Simulation summary

According to r²SCAN+rVV10, a single chromium atom on the (100) face of gold has a shortest distance to an Au atom at the most stable adsorption site of 2.66 angstrom, an adatom height at the lowest-energy site, relative to the outermost atom of the clean surface of 1.60 angstrom, a Bader charge at the most stable site of 0.82 e and a magnitude of the adatom's Hirshfeld magnetic moment (spin only) at the lowest-energy site of 4.33 Bohr magnetons.